DFT results

Compound & System & Theory & First product's Hirshfeld charge on cobalt [e] & new Cl–H bond length in the second product [Å] & Mayer bond order (MBO) of the newly formed Cl–H bond in the second product & Hirshfeld (stockholder) charge on the second product's Cl atom [e] \\
\hline
the gas-phase abstraction Co(acac)2 + Cl → Co(CH3C(O)CHC(CH2)O)(acac) + HCl & acac: acetylacetonate & ωB97X-D3(BJ) & 0.42 & 1.28 & 0.99 & -0.13 \\